compound & space group & functional & result \\
\hline
Ir2CeB2 & Fddd & r²SCAN & free-carrier plasma energy without interband screening 3.31 eV; minimum principal-axis bare plasma energy ħω_p,min 2.66 eV; lowest plasmon frequency 12.75 eV; solar absorptance of an opaque sample 52 %; visible light transmittance of a 10 nm film 35 %; width of the energy range where the principal components of Re ε differ in sign 0.00 eV \\
InPd3Mg2 & P-3m1 & r²SCAN & free-carrier plasma energy without interband screening 7.29 eV; minimum principal-axis bare plasma energy ħω_p,min 7.17 eV; lowest plasmon frequency 13.87 eV; LSPR quality factor −ε′/ε″ (λ = 633 nm) 1.6; solar absorptance of an opaque sample 25 %; visible light transmittance of a 10 nm film 53 % \\
In5S7 & C2/m & r²SCAN & free-carrier plasma energy without interband screening 2.21 eV; minimum principal-axis bare plasma energy ħω_p,min 0.46 eV; lowest plasmon frequency 1.22 eV; threshold photon energy ħω_ib for interband absorption 0.56 eV; transparency window width above the plasmon energy 0.87 eV; solar absorptance of an opaque sample 71 % \\
GaPd4La2As3 & P-4m2 & r²SCAN & free-carrier plasma energy without interband screening 4.07 eV; minimum principal-axis bare plasma energy ħω_p,min 3.36 eV; lowest plasmon frequency 13.16 eV; solar absorptance of an opaque sample 47 %; visible light transmittance of a 10 nm film 34 %; width of the energy range where the principal components of Re ε differ in sign 0.00 eV \\
Ni4Nb9Ge & I4/mcm & r²SCAN & free-carrier plasma energy without interband screening 2.14 eV; minimum principal-axis bare plasma energy ħω_p,min 1.64 eV; LSPR quality factor −ε′/ε″ (λ = 633 nm) 0.19; solar absorptance of an opaque sample 34 %; visible light transmittance of a 10 nm film 15 %; mean imaginary part of the interband dielectric function from 800 to 2500 nm 74 \\
Zn4Au3Ni2 & C2/m & r²SCAN & free-carrier plasma energy without interband screening 6.63 eV; minimum principal-axis bare plasma energy ħω_p,min 5.97 eV; LSPR quality factor −ε′/ε″ (λ = 633 nm) 0.50; solar absorptance of an opaque sample 33 %; visible light transmittance of a 10 nm film 28 %; width of the energy range where the principal components of Re ε differ in sign 0.00 eV \\
GaZn2Ir3 & Cmmm & r²SCAN & free-carrier plasma energy without interband screening 7.13 eV; minimum principal-axis bare plasma energy ħω_p,min 7.06 eV; lowest plasmon frequency 20.05 eV; solar absorptance of an opaque sample 37 %; visible light transmittance of a 10 nm film 37 %; width of the energy range where the principal components of Re ε differ in sign 0.00 eV \\
PtRbP & P-6m2 & r2SCAN+rVV10 & free-carrier plasma energy without interband screening 5.80 eV; minimum principal-axis bare plasma energy ħω_p,min 0.55 eV; lowest plasmon frequency 3.10 eV; transparency window width above the plasmon energy 0.00 eV; LSPR quality factor −ε′/ε″ (λ = 633 nm) 1.3; solar absorptance of an opaque sample 44 % \\
InPt4La2Sb3 & P-4m2 & r²SCAN & free-carrier plasma energy without interband screening 4.17 eV; minimum principal-axis bare plasma energy ħω_p,min 3.58 eV; lowest plasmon frequency 12.74 eV; solar absorptance of an opaque sample 47 %; visible light transmittance of a 10 nm film 28 %; width of the energy range where the principal components of Re ε differ in sign 0.00 eV \\
Ga2AuPtY & P4/nmm & r²SCAN & free-carrier plasma energy without interband screening 5.15 eV; minimum principal-axis bare plasma energy ħω_p,min 3.26 eV; lowest plasmon frequency 14.00 eV; LSPR quality factor −ε′/ε″ (λ = 633 nm) 0.77; solar absorptance of an opaque sample 35 %; visible light transmittance of a 10 nm film 37 % \\
NiS & P4_2/mnm & r²SCAN & free-carrier plasma energy without interband screening 4.14 eV; minimum principal-axis bare plasma energy ħω_p,min 3.38 eV; lowest plasmon frequency 3.71 eV; transparency window width above the plasmon energy 0.00 eV; LSPR quality factor −ε′/ε″ (λ = 633 nm) 0.95; solar absorptance of an opaque sample 34 % \\
In5Ga6 & C2/m & r²SCAN & free-carrier plasma energy without interband screening 6.61 eV; minimum principal-axis bare plasma energy ħω_p,min 6.06 eV; lowest plasmon frequency 12.24 eV; LSPR quality factor −ε′/ε″ (λ = 633 nm) 1.6; solar absorptance of an opaque sample 13 %; visible light transmittance of a 10 nm film 11 % \\
Ir2CaSi2 & I4/mmm & r²SCAN & free-carrier plasma energy without interband screening 4.56 eV; minimum principal-axis bare plasma energy ħω_p,min 4.20 eV; lowest plasmon frequency 15.39 eV; solar absorptance of an opaque sample 49 %; visible light transmittance of a 10 nm film 30 %; width of the energy range where the principal components of Re ε differ in sign 0.00 eV \\
Sr3Au4Ge4 & Immm & r²SCAN & free-carrier plasma energy without interband screening 3.69 eV; minimum principal-axis bare plasma energy ħω_p,min 2.44 eV; lowest plasmon frequency 12.33 eV; LSPR quality factor −ε′/ε″ (λ = 633 nm) 0.67; solar absorptance of an opaque sample 40 %; visible light transmittance of a 10 nm film 39 % \\
Ni6Ca2SiB & R-3m & r²SCAN & free-carrier plasma energy without interband screening 2.50 eV; minimum principal-axis bare plasma energy ħω_p,min 2.33 eV; lowest plasmon frequency 13.04 eV; LSPR quality factor −ε′/ε″ (λ = 633 nm) 0.39; solar absorptance of an opaque sample 38 %; visible light transmittance of a 10 nm film 30 % \\
Au2MgGe & P2_1/m & r²SCAN & free-carrier plasma energy without interband screening 5.85 eV; minimum principal-axis bare plasma energy ħω_p,min 5.24 eV; lowest plasmon frequency 10.74 eV; LSPR quality factor −ε′/ε″ (λ = 633 nm) 0.26; solar absorptance of an opaque sample 30 %; visible light transmittance of a 10 nm film 15 % \\
Pt2LaSi & Cmcm & r²SCAN & free-carrier plasma energy without interband screening 4.43 eV; minimum principal-axis bare plasma energy ħω_p,min 4.30 eV; lowest plasmon frequency 13.49 eV; LSPR quality factor −ε′/ε″ (λ = 633 nm) 0.01; solar absorptance of an opaque sample 46 %; visible light transmittance of a 10 nm film 40 % \\
La8SiBi3Te4 & R-3m & r2SCAN+rVV10 & free-carrier plasma energy without interband screening 3.39 eV; lowest plasmon frequency 1.01 eV; transparency window width above the plasmon energy 0.16 eV; solar absorptance of an opaque sample 65 %; visible light transmittance of a 10 nm film 46 %; width of the energy range where the principal components of Re ε differ in sign 0.00 eV \\
Al5Ag6 & P1 & r²SCAN & free-carrier plasma energy without interband screening 5.67 eV; minimum principal-axis bare plasma energy ħω_p,min 5.04 eV; lowest plasmon frequency 11.66 eV; LSPR quality factor −ε′/ε″ (λ = 633 nm) 1.1; solar absorptance of an opaque sample 22 %; visible light transmittance of a 10 nm film 21 % \\
Co2NiAl3 & P4/mmm & r²SCAN & free-carrier plasma energy without interband screening 4.58 eV; lowest plasmon frequency 19.05 eV; solar absorptance of an opaque sample 45 %; visible light transmittance of a 10 nm film 35 %; mean imaginary part of the interband dielectric function from 800 to 2500 nm 23 \\
Sn3Pd4MgLa2 & P-4m2 & r²SCAN & free-carrier plasma energy without interband screening 3.70 eV; minimum principal-axis bare plasma energy ħω_p,min 3.00 eV; lowest plasmon frequency 11.51 eV; LSPR quality factor −ε′/ε″ (λ = 633 nm) 0.19; solar absorptance of an opaque sample 42 %; visible light transmittance of a 10 nm film 38 % \\
IrVTa2 & Fm-3m & r²SCAN & free-carrier plasma energy without interband screening 2.78 eV; lowest plasmon frequency 15.03 eV; LSPR quality factor −ε′/ε″ (λ = 633 nm) 0.16; solar absorptance of an opaque sample 34 %; visible light transmittance of a 10 nm film 12 %; mean imaginary part of the interband dielectric function from 800 to 2500 nm 63 \\
In5TaHf6 & Cmmm & r²SCAN & free-carrier plasma energy without interband screening 2.59 eV; minimum principal-axis bare plasma energy ħω_p,min 2.45 eV; lowest plasmon frequency 14.34 eV; solar absorptance of an opaque sample 44 %; visible light transmittance of a 10 nm film 22 %; width of the energy range where the principal components of Re ε differ in sign 0.00 eV \\
Tb2Au2Sn & P4/mbm & r²SCAN & free-carrier plasma energy without interband screening 4.34 eV; minimum principal-axis bare plasma energy ħω_p,min 3.16 eV; lowest plasmon frequency 13.66 eV; LSPR quality factor −ε′/ε″ (λ = 633 nm) 0.01; solar absorptance of an opaque sample 38 %; visible light transmittance of a 10 nm film 22 % \\
AgCu3 & C2/c & r²SCAN & free-carrier plasma energy without interband screening 8.45 eV; minimum principal-axis bare plasma energy ħω_p,min 8.13 eV; lowest plasmon frequency 8.96 eV; LSPR quality factor −ε′/ε″ (λ = 633 nm) 1.7; solar absorptance of an opaque sample 18 %; visible light transmittance of a 10 nm film 44 % \\
C14 Mg2Y & - & r²SCAN & free-carrier plasma energy without interband screening 3.25 eV; minimum principal-axis bare plasma energy ħω_p,min 3.05 eV; lowest plasmon frequency 11.32 eV; LSPR quality factor −ε′/ε″ (λ = 633 nm) 0.34; solar absorptance of an opaque sample 35 %; visible light transmittance of a 10 nm film 37 % \\
Be3Pd2Rh & P4/mmm & r²SCAN & free-carrier plasma energy without interband screening 5.94 eV; minimum principal-axis bare plasma energy ħω_p,min 5.82 eV; lowest plasmon frequency 16.14 eV; LSPR quality factor −ε′/ε″ (λ = 633 nm) 0.10; solar absorptance of an opaque sample 40 %; visible light transmittance of a 10 nm film 24 % \\
In2PdCo & P4/mmm & r²SCAN & free-carrier plasma energy without interband screening 6.22 eV; minimum principal-axis bare plasma energy ħω_p,min 5.30 eV; lowest plasmon frequency 12.10 eV; solar absorptance of an opaque sample 42 %; visible light transmittance of a 10 nm film 31 %; width of the energy range where the principal components of Re ε differ in sign 0.00 eV \\
Zn8Pt6Mg & R-3 & r²SCAN & free-carrier plasma energy without interband screening 5.73 eV; minimum principal-axis bare plasma energy ħω_p,min 5.59 eV; lowest plasmon frequency 12.89 eV; LSPR quality factor −ε′/ε″ (λ = 633 nm) 0.85; solar absorptance of an opaque sample 29 %; visible light transmittance of a 10 nm film 33 % \\
B2 AgSc & - & r²SCAN & free-carrier plasma energy without interband screening 5.38 eV; lowest plasmon frequency 3.92 eV; transparency window width above the plasmon energy 0.00 eV; LSPR quality factor −ε′/ε″ (λ = 633 nm) 0.32; solar absorptance of an opaque sample 42 %; visible light transmittance of a 10 nm film 52 % \\
Ga8CoSm2 & P4/mmm & r²SCAN & free-carrier plasma energy without interband screening 5.03 eV; minimum principal-axis bare plasma energy ħω_p,min 3.19 eV; lowest plasmon frequency 14.58 eV; LSPR quality factor −ε′/ε″ (λ = 633 nm) 0.18; solar absorptance of an opaque sample 36 %; visible light transmittance of a 10 nm film 16 % \\
Zn5Au3Ca2 & P-4m2 & r²SCAN & free-carrier plasma energy without interband screening 5.85 eV; minimum principal-axis bare plasma energy ħω_p,min 4.34 eV; lowest plasmon frequency 10.03 eV; LSPR quality factor −ε′/ε″ (λ = 633 nm) 1.0; solar absorptance of an opaque sample 24 %; visible light transmittance of a 10 nm film 35 % \\